Relaxed structures from a DFT study of C on O's site next to Zn on Al's site in Al2O3 (R-3c)

They can include metastable forms and reference structures, such as a clean host or a free molecule. Learned potentials proposed many of the starting structures, and made any amorphous part.

A periodic cell (Al75CO113Zn, charge -1, net moment 2 μB), relaxed in r2SCAN:
190
Lattice="4.7594 10.9914 -4.332 7.1392 -9.6175 -4.332 -11.8986 -1.3739 -4.332" pbc="T T T"
O -0.725 -1.485 -11.918
O 1.649 0.108 -11.909
O -0.929 1.367 -11.912
Al 0.001 -0.002 -11.069
Al 0.001 -2.751 -10.592
Al -2.382 1.365 -10.593
Al 2.374 1.386 -10.584
O -1.638 -5.388 -9.756
O 0.947 -4.116 -9.783
O -1.659 -2.852 -9.777
O 3.117 -2.849 -9.751
O -4.025 1.254 -9.754
O -3.844 4.121 -9.758
O -3.84 -4.127 -9.747
O -4.03 -1.269 -9.748
O 0.729 -1.267 -9.748
O 5.488 -1.265 -9.745
O -1.46 -0.007 -9.747
O 3.299 0.001 -9.748
O 5.487 1.249 -9.749
O 0.718 1.253 -9.738
O 3.067 2.839 -9.687
O -1.668 2.852 -9.746
O 0.838 4.108 -9.732
O -1.673 5.388 -9.744
Al -4.767 -5.494 -8.896
Al 0.075 -5.499 -8.899
Al -2.375 -1.388 -8.908
Al 2.38 -1.371 -8.905
Al 7.138 -1.369 -8.901
Al -4.759 2.741 -8.923
Al -0.025 2.732 -8.896
Al 4.746 2.736 -8.91
Al -2.39 6.876 -8.902
Al -4.768 -8.244 -8.416
Al -2.373 -4.143 -8.423
Al 2.405 -4.112 -8.439
Al -4.752 -0.01 -8.431
Al -0.001 -0.009 -8.42
Al 4.76 -0.002 -8.424
Al 9.521 -0.004 -8.422
Al -2.386 4.125 -8.425
Al 2.353 4.137 -8.375
Al -4.761 8.252 -8.422
O 1.548 -5.508 -7.684
O -0.727 -4.178 -7.671
O -0.918 -9.625 -7.596
O -3.152 -8.376 -7.555
O -5.514 -6.759 -7.585
C -0.825 -6.812 -7.586
O -3.366 -5.467 -7.563
O -5.518 -4.22 -7.574
O 4.047 -4.226 -7.588
O -3.112 -2.642 -7.587
O 1.664 -2.629 -7.59
O 6.41 -2.636 -7.573
O -5.679 -1.377 -7.585
O -0.919 -1.379 -7.581
O 3.842 -1.37 -7.58
O 8.597 -1.376 -7.582
O -3.104 -0.118 -7.585
O 1.652 -0.105 -7.584
O 6.411 -0.116 -7.582
O -5.474 1.476 -7.614
O -0.732 1.478 -7.579
O 4.032 1.478 -7.574
O 8.792 1.474 -7.579
O -3.294 2.739 -7.593
O 6.221 2.731 -7.561
O 1.44 2.751 -7.559
O -5.475 4.013 -7.61
O -0.748 4.008 -7.565
O 4.03 4.01 -7.574
O 8.785 4.003 -7.584
O -7.864 5.607 -7.59
O -3.111 5.614 -7.59
O -5.678 6.874 -7.592
O -0.933 6.872 -7.573
O -3.111 8.137 -7.579
O 1.614 5.612 -7.517
Al 2.351 -6.852 -6.758
Al -7.122 1.386 -6.776
Al -4.758 5.496 -6.753
Al -7.155 -6.877 -6.744
Al -2.486 -6.842 -6.653
Al 0.009 -2.783 -6.746
Al -4.76 -2.745 -6.74
Al 4.76 -2.745 -6.737
Al 9.526 -2.749 -6.737
Al -2.376 1.364 -6.739
Al 2.379 1.375 -6.737
Al 7.141 1.366 -6.74
Al -0.022 5.496 -6.718
Al 4.758 5.5 -6.749
Al -2.381 9.624 -6.74
Al 2.387 -9.611 -6.259
Al 4.755 -5.5 -6.259
Al -7.142 -1.372 -6.263
Al -2.368 -1.384 -6.263
Al 2.372 -1.373 -6.256
Al 7.142 -1.381 -6.255
Al 4.766 2.746 -6.261
Al -4.731 2.752 -6.282
Al -2.381 6.875 -6.256
Al 7.134 6.877 -6.265
Al -4.797 -5.479 -6.248
Al -9.506 2.748 -6.244
Al 0 2.751 -6.247
Al 2.369 6.863 -6.242
Zn -0.072 -5.506 -6.107
O -8.589 1.349 -5.455
O -6.37 2.626 -5.5
O -3.993 4.241 -5.459
O 3.146 -8.153 -5.422
O 0.997 -6.983 -5.39
O 5.686 -6.87 -5.413
O 3.108 -5.605 -5.422
O 7.874 -5.607 -5.406
O -8.791 -4.006 -5.413
O -4.068 -3.995 -5.398
O 5.486 -4.011 -5.414
O 0.772 -3.901 -5.385
O -1.466 -2.753 -5.413
O -6.231 -2.739 -5.41
O 3.311 -2.739 -5.414
O -8.791 -1.48 -5.415
O -4.024 -1.488 -5.421
O 5.491 -1.483 -5.415
O 0.728 -1.449 -5.419
O -6.384 0.099 -5.436
O -1.647 0.11 -5.417
O 3.108 0.113 -5.415
O -3.822 1.371 -5.428
O 0.923 1.38 -5.409
O 5.682 1.366 -5.416
O -1.644 2.633 -5.411
O 3.11 2.638 -5.416
O 0.721 4.232 -5.396
O 5.489 4.234 -5.423
O -1.458 5.5 -5.41
O 3.302 5.496 -5.411
O 0.722 6.765 -5.394
O 5.487 6.761 -5.421
O 3.107 8.353 -5.413
O 0.924 9.617 -5.415
O -1.843 -5.606 -5.305
Al 4.765 -8.251 -4.578
Al 2.382 -4.121 -4.58
Al -9.515 0.015 -4.563
Al -4.73 -0.007 -4.579
Al 0.001 0.005 -4.574
Al 4.76 0 -4.578
Al -2.376 4.119 -4.574
Al 2.38 4.123 -4.568
Al 4.762 8.246 -4.577
Al -2.415 -4.097 -4.545
Al -7.073 1.342 -4.165
Al 2.377 -6.893 -4.103
Al -4.776 -2.746 -4.088
Al 0.011 -2.742 -4.096
Al 4.75 -2.744 -4.092
Al -2.374 1.377 -4.087
Al 2.381 1.377 -4.089
Al 0.003 5.499 -4.077
Al 4.765 5.498 -4.1
O 1.646 -5.386 -3.261
O 3.832 -4.121 -3.252
O 4.026 -1.256 -3.25
O -3.283 -0.012 -3.259
O -5.447 1.24 -3.274
O 4.039 1.264 -3.26
O -3.098 2.859 -3.251
O 3.84 4.124 -3.267
O -0.93 -4.114 -3.24
O -3.122 -2.855 -3.241
O 1.657 -2.846 -3.227
O -5.486 -1.265 -3.249
O -0.724 -1.261 -3.247
O 1.462 0.008 -3.243
O -0.724 1.265 -3.247
O 1.653 2.861 -3.248
O -0.916 4.123 -3.243
O 1.654 5.385 -3.245
Al -2.373 -1.376 -2.406
Al 2.38 -1.367 -2.402
Al 0.006 2.751 -2.4
Al 0.005 0.003 -1.925
O 0.921 -1.368 -1.081
O -1.642 -0.117 -1.082
O 0.73 1.486 -1.081
